NbN in P63mc; DFT-r2SCAN (remark: doubtful); energy relative to the P63/mmc (form 1) phase: 188.7 meV/atom